Computed values

## K2Li2CuPdS4 [Cm, #8]
r2SCAN results
avg. 1NN shell distance (Li site): 2.586 Å